DFT results

| formula | symmetry | system | functional | remark | result |
|---|---|---|---|---|---|
| β-Si3N4(0001) with 6.0 NH2 and 6.0 NH per nm² | - | adsorbed product of the step N-H* + Si(nPr)Cl3 → N-Si(nPr)Cl2* + HCl, coverage 0.67 per nm² | r2SCAN on r2SCAN+rVV10 geometries | the product may have lower forms | ΔE<sub>vac</sub> (adsorbate-covered minus adsorbate-free surface) 0.52 eV |
| wurtzite AlN with Ca on 12.5% of the cation sites and Ti on 12.5% of the cation sites | - | stress-free, one quasi-random Al36Ca6Ti6N48 cell | DFT (r2SCAN) | the same calculation in r2SCAN+rVV10 missed its lab check | k_t² 8.7 % |
| a-Ga-Zn-O (cation ratio Ga:Zn = 2:1) | - | Zn atom (bonded to 4 O at 1.95 to 2.11 Å), undefected host, quenched structure no. 2 | HSE06 on r2SCAN geometries | such values missed their lab check; a learned potential made the glass | ⁶⁷Zn C_Q 24.3 MHz |
| single V atom on free-standing ML 1H-MoS<sub>2</sub> with one empty S column | - | - | r2SCAN+rVV10 | this method missed its lab check | adsorption energy at the most stable site, relative to the isolated atom (positive = bound) 3.82 eV; relative energy of the permeation transition state (reference: isolated atom) -1.15 eV; formation energy at the most stable site, referenced to bulk V 1.09 eV; E<sub>f</sub> of the penetration transition state (μ_V = bulk V) 3.76 eV; relative energy of the deepest site (zero: adatom on pristine sheet) -1.39 eV; energy difference between the penetration transition state and an adatom on the pristine sheet, positive if the transition state is higher 1.29 eV |
| amorphous SiO<sub>2</sub> surface bearing 4.1 OH groups per nm² | - | reaction O-H* + AlMe2(OiPr) → O-AlMe(OiPr)* + CH4 (AlMe2(OiPr) = isopropoxodimethylaluminium) at a full inhibitor layer of (dimethylamino)trimethylsilane (bound by SiMe3(NMe2) + H* → SiC3H9* + C2H7N; 2.8 per nm²), less one molecule per cell,, cell footprint 1.45 nm², gas pressure set to 10 Pa | transition-state theory on rev-vdW-DF2//r2SCAN+rVV10 | not checked against measurements; an unconfirmed saddle; one patch of a glass that a learned potential made; the slab has a lower form; with estimated vibrations | decadic logarithm of the rate coefficient in s⁻¹ for reaction out of the adsorbed state at 250 °C 6.8 |
| reaction AlH2(N(CH3)3)* → AlH(N(CH3)3)* + H* on Al-terminated γ-TiAl(110) | - | - | rev-vdW-DF2 | this method missed its lab check | E<sub>TS</sub> − E<sub>IS</sub>, with the adsorbed reactant as initial state 0.16 eV |
| adlayer of dmpd on Ru(10-11) | - | 1.59 nm² cell, dmpd: 2,4-dimethylpentadienyl | rev-vdW-DF2 | - | WF at 2.5 per nm² 3.46 eV; q<sub>Bader</sub> per adsorbate (average, 2.5 nm⁻²) -0.68 e |
| decomposition of adsorbed CH<sub>3</sub>C(CH<sub>2</sub>)(CH<sub>3</sub>)N to adsorbed CH<sub>3</sub>C(CH)(CH<sub>3</sub>)N and adsorbed H on the silicon-terminated (10-11) face of hexagonal MoSi<sub>2</sub> | - | - | rev-vdW-DF2 | this method missed its lab check | E<sub>TS</sub> − E<sub>IS</sub>, with the adsorbed reactant as initial state 1.04 eV |
| gas-phase dissociation guan → (CH3)2NC(N)NCH(CH3)2 + iPr | - | parent molecule: the neutral radical of the N,N'-diisopropyl-2-dimethylamidoguanidinato ligand | B2GP-PLYP-D3(BJ)//ωB97X-D3(BJ) | not checked against measurements | bond dissociation energy at 0 K 3.03 eV |
| elementary step CH<sub>2</sub>CHOH* + * → CH<sub>2</sub>COH* + H* on Ni(111) | - | - | r2SCAN+rVV10//rev-vdW-DF2 | the same calculation in rev-vdW-DF2 missed its lab check | E<sub>TS</sub> − E<sub>IS</sub>, with the adsorbed reactant as initial state 0.47 eV; transition-state energy relative to the gas-phase reactant -0.77 eV |
| TiN(001)/amorphous HfO<sub>2</sub>/TiN(001) with an excess of 5.2 O atoms nm⁻² | - | added O atom (bonded to 2 Hf at 1.88 to 1.95 Å with an angle of 137°; 4.3 Å into the amorphous HfO2 from the electrode's outer plane) at interstitial O (4.3 Å into the amorphous HfO2 from the electrode's outer plane) in a stack | DFT (r2SCAN) | one small model of the interface; the stack has a lower, rebuilt form; includes a wider rearrangement of the stack; atoms move off their sites | topological (Bader) charge of O in the ground state -1.23 e; electron accumulation on the atom upon its core ionization, counted over bands within approx. 1 eV of the Fermi level 0.00 |
| alpha-quartz GeO2 | P3121 | F on O's site, in the growth that favours it most, with chemical potentials relative to the elements of -3.29 eV for F and -2.64 eV for O | r2SCAN with HSE06 band edges | not checked against measurements | formation energy at the VBM for charge state +1 -2.65 eV; formation energy at the VBM for charge state 0 1.86 eV; formation energy at the VBM for charge state -1 5.50 eV; formation energy (E<sub>F</sub> = E<sub>g</sub>/2) 0.09 eV |
| amorphous Al<sub>2</sub>O<sub>3</sub> bearing 7.2 OH groups per square nanometer | - | surface Al atom (bonded to 4 O, and to C of the adsorbate; 1.5 Å below the adsorbate-free surface's top heavy atom) beside reacted ZnEt2 (split into C2H5Zn (on O) and C2H5 (on Al)), adsorbed at an areal density of 0.45/nm² | PBEsol ΔSCF on r2SCAN+rVV10 geometries | its lab check passed, but had no case like this; one small patch, and a learned potential made the glass; the surface is metastable, as it has a lower form; its calibration, in a metal, may not carry over; other products may be lower | Al 2p3/2 BE (vs. E<sub>vac</sub> of the adsorbate-free surface, one-point calibration to experiment) 78.66 eV |
| a-InGaZnO (In:Ga:Zn = 2:1:3) | - | O atom (bonded to 1 Ga and 3 Zn; 2.99 Å from the defect) at an O vacancy (charge 0; the missing O was bonded to 1 In, 1 Ga and 2 Zn; nearest metals Ga at 1.7 Å, In at 1.9 Å, Zn at 2.0 Å, Zn at 2.6 Å and Ga at 2.8 Å) | LAK on r2SCAN geometries | such values missed their lab check; a learned potential made the glass; it may ionize in a larger cell; the sign means little, as η is near 1 | oxygen-17 quadrupolar coupling C_Q 1.71 MHz |
| reaction Rh(cod)(Cp)* → Rh(Cp)* + cod* on Rh(111) precovered with 3.8 NH per nm² | - | 1.57 nm² cell, cod: 1,5-cyclooctadiene | RPBE//rev-vdW-DF2 | DFT didn't follow the whole path; the reactant is unbound in this method, so this means little | E<sub>TS</sub> − E<sub>IS</sub>, with the adsorbed reactant as initial state 2.71 eV |
| monoclinic ZrO<sub>2</sub> | P2<sub>1</sub>/c | C<sub>i</sub>, charge +4, C1 symmetry, local vibrational mode: the 2nd highest of 4 | DFT (r2SCAN) | the structure may be metastable in r2SCAN | kinetic energy distribution (KED) fraction for the C atom in the defect 0.71; fraction of the mode's kinetic energy on one O atom 1.29 Å from the defect C atom 0.17; proportion of the vibrational mode's kinetic energy carried by an O neighbour 1.28 Å away from the C of the defect (greater share of 2 such neighbours) 0.07; fractional contribution to the mode's kinetic energy from the smaller contributor of 2 oxygen atoms 1.28 Å from the defect's carbon 0.04 |
| aqueous reaction Si(OH)3-NHSi(OH)3 + OH⁻ (Si–N scission, SiN_x cluster model) | - | extra explicit waters: 3, etchant: 1 M, mechanism: associative | r2SCAN-D4/SMD//B3LYP-D4 | this method missed its lab check; ωB97M-V's Si-N barriers are far below those from measured etch rates | activation free energy at 25 °C (largest rise from the reactants or any earlier minimum) 48.2 kJ/mol; base-10 logarithm of the per-bond Eyring rate in s⁻¹ at 25 °C and an etchant concentration of 1 mol L⁻¹ 4.3 |
| gas-phase dissociative ionization e⁻ + GaMe2(NSi2H6) → GaMe(NSi2H6) + CH3⁺ + 2 e⁻ | - | - | B2GP-PLYP-D3(BJ)//ωB97X-D3(BJ) | not checked against measurements | thermochemical onset at 0 K 12.98 eV |
| cyclo[CH(SiCl<sub>3</sub>)CHCHCHCH](a) → cyclo[CH(SiCl<sub>2</sub>)CHCHCHCH](a) + Cl(a) step on a TaSi<sub>2</sub>(10-12) slab with Si termination | - | - | harmonic transition-state theory on RPBE//rev-vdW-DF2 | - | base-10 logarithm of the forward reaction rate constant in s⁻¹ at 200 °C -4.8; base-10 logarithm of the forward reaction rate constant in s⁻¹ at 300 °C -1.7; base-10 logarithm of the forward reaction rate constant in s⁻¹ at 400 °C 0.6; log10 of the reverse rate constant in s⁻¹ at 300 °C, per site at unit coverages -3.6; log10 γ at 300 °C, γ = reaction probability per gas-surface collision -22.0 |
| pre-reactive complex for the protonolysis reaction MoOCl<sub>4</sub> + N<sub>2</sub>H<sub>4</sub> → MoO(NH<sub>2</sub>NH)Cl<sub>3</sub> + HCl in the gas phase | - | total electron spin 0 | PW6B95-D3(BJ)//ωB97X-D3(BJ) | not checked against measurements | enthalpy at 298 K with respect to the infinitely separated reactants -88.0 kJ/mol |
| a-InGaZnO (In:Ga:Zn = 2:1:1) | - | Ga atom (with a share of the trapped electrons; neighbours O at 1.84, 1.86 and 1.94 Å; nearest metal Ga at 2.47 Å; 2.68 Å from the defect) at an O vacancy holding one H (charge -1; as H on metal; the missing O was bonded to 1 In, 1 Ga and 2 Zn; nearest metals In at 1.8 Å, Zn at 2.0 Å, Zn at 2.3 Å, Ga at 2.7 Å and Ga at 3.5 Å) | r2SCAN ΔSCF | not checked against measurements; a learned potential made the glass; it may ionize in a larger cell; metals trap two of the electrons, and in HSE06 such forms are almost never as stable as charge +1; without the cell's charged background, about 0.2 eV higher per unit of positive charge | Ga 2p binding energy relative to the average for gallium in the defect-free film -0.75 eV |
| Ce-doped o-HfO<sub>2</sub> (Pca2₁) at 12.5% cation substitution with clustered dopants | - | Hf<sub>28</sub>Ce<sub>4</sub>O<sub>64</sub> cell at zero stress, coherent polarization reversal along the Pbcm pathway, O ions moving across the cation planes | r2SCAN+rVV10 | this method missed its lab check; real films switch at far lower fields | homogeneous-switching coercive field from the path's steepest slope, forward 17.7 MV/cm; intrinsic coercive field from the maximum slope of the switching path, backward 17.8 MV/cm |
| gas-phase reaction Si(CH3)3(N(C(CH3)(NCH3))(CH3)) → Si(CH3)(N(C(CH3)(NCH3))(CH3)) + C2H6 | - | - | RPBE//PBE0-D3(BJ) | not checked against measurements | enthalpy change for the reaction at 298 K 106.8 kJ/mol |
| aqueous cleavage of the Si-N bond of SiCl(OH)2-NHSiH3 (a cluster model of nitride with leftover Cl) by F⁻ | - | microsolvated by 3 extra waters, 1 mol/L etchant, associative route | r2SCAN-D4/SMD//B3LYP-D4 | this method missed its lab check; the change with temperature is unreliable; a lower path may exist; ωB97M-V's Si-N barriers are far below those from measured etch rates | base-10 logarithm of the per-bond Eyring rate in s⁻¹ at 80 °C and an etchant concentration of 1 mol L⁻¹ 1.8 |